Computed values

| Crystal | Space group | Functional | net magnetization [μB per atom] |
|---|---|---|---|
| CsNaAu2Te2 | Ibam | vdW-DF3-opt2 | 0.0 |
| La3MgBi5 | P63/mcm | r2SCAN+rVV10 | 0.0 |
| Y2MgNi2 | P4/mbm | DFT (r2SCAN) | 0.0 |
| Ge2As2Te5 | P-3m1 | r2SCAN+rVV10 | 0.0 |